Computed values

TmCd2SbO6 (R3) was studied in r2SCAN meta-GGA, where its field gradient Vzz (Sb) equals 0.23 ×10²¹ V/m², its field gradient's asymmetry (Sb) equals 0.00, its quadrupole coupling size (Sb) equals 2.96 MHz and its highest NQR line (Sb) equals 0.889 MHz.
Within r2SCAN+U, triclinic Ca1 O24 Ti8 U3 (P-1, #2) is found to have a field gradient Vzz (Ca) of 3.63 ×10²¹ V/m², a field gradient's asymmetry (Ca) of 0.34, a quadrupole coupling size (Ca) of 3.59 MHz and a highest NQR line (Ca) of 0.760 MHz.